First-principles data

r2SCAN meta-GGA run on zinc-blende ZnSe, selenium monovacancy, charge 0, atom: Se with 4 Zn at 2.38 to 2.48 Å, 4.0 Å from the defect (remark: the vacancy's electrons may be shared out unevenly) finished: net Bader charge on Se in the ground state = -0.79 e, Se Bader charge variation ΔQ with respect to the perfect lattice = 0.01 e